Simulation summary

When Hf2Ta3N4 (space group P-3m1) is calculated with OFR2, the V/N is 12 A^3/atom. We ran r2SCAN on NbWRuC$_{3}$ (space group Amm2, no. 38) and found that its mass per unit volume is 10.91 g/cm3, its average nearest-neighbor distance ⟨d$_{NN}$⟩ is 2.188 Å, its lattice parameter along the a axis is 2.831 Å, its b is 2.920 Å, its lattice parameter c is 15.24 Å and its average Ru-site bond length (6 nearest neighbors) is 2.186 Å. When Ga$_{4}$AlP$_{4}$Sb (space group Imm2, no. 44) is calculated with GFN1-xTB (tight binding) (remark: without LO-TO splitting), the highest-frequency Γ mode without LO–TO splitting is 417 cm^-1. When Ti$_{2}$NbNi (space group P4/mmm, no. 123) is calculated with HSE06, the softest optical mode frequency at q = 0 (negative if unstable) is 136.3 cm^-1. We ran MACE-MPA-0 (machine-learned potential) on CaCo2SiSb (space group I4mm) (+1.2% biaxial strain in the (001) plane) (remark: without LO-TO splitting) and found that its highest-frequency Γ mode without LO–TO splitting is 324 cm^-1. When Al$_{4}$PAs$_{2}$Sb (space group I-42m, no. 121) is calculated with r2SCAN, the harmonic average of the effective mass of holes over crystal directions is 0.320 m_e. When In$_{2}$Al$_{3}$AsP$_{4}$ (space group R3m, no. 160) is calculated with LDA, the V/N is 22 A^3/atom. When KBrI$_{2}$ (space group P6$_{3}$/mmc, no. 194) is calculated with PBEsol, the ε$_{s}$ is 7. When anti-CdI2-type Ti2O (space group P-3m1) (-1% uniaxial strain along [1-100]) is calculated with HSE06, the density of states N(E) averaged over approximately E$_{F}$ ± 0.2 eV is 0.246 states/eV per atom, the avg. Fermi velocity v$_{F}$ is 5.360 10⁵ m/s, the strain energy per atom is 1.069 meV/atom and the uniaxial stress (tension positive) is -3.063 GPa. When RbAg₂H₂F (space group I4/mmm, #139) (at the lattice parameters of RbK₂H₂F) is calculated with PBEsol, the softest optical mode frequency at q = 0 (negative if unstable) is -550.8 cm^-1, the average ε$_{∞}$ is 5.962, the polarization-averaged long-wavelength refractive index is 2.442 and the optical birefringence (extraordinary minus ordinary) is -1.048. We ran GAM on In5As4Sb (space group R3m) and found that its V/N is 32 A^3/atom. When ordered Bi$_{2}$Se$_{0.5}$Te$_{2.5}$ (space group R-3m, no. 166) (+0.8% [1-100] uniaxial strain) is calculated with r2SCAN+rVV10, the lattice parameter along the a axis is 4.371 Å, the lattice parameter c is 62.00 Å, the mass per unit volume is 7.579 g/cm3, the average nearest-neighbor distance ⟨d$_{NN}$⟩ is 3.078 Å, the shortest Se nearest-neighbour distance is 3.103 Å and the distance from Se to its farthest first-shell neighbor is 3.109 Å.